Simulation summary

| Compound | Symmetry | Theory | Density [g/cm³] | Energy above competing phases [meV/atom] | Cohesive energy [eV/atom] | States at Fermi level [per eV per atom] |
|---|---|---|---|---|---|---|
| tetragonal Al3Ni2Rh | P4/mmm, No. 123 | r²SCAN | 6.80 | 16 | 5.08 | 0.37 |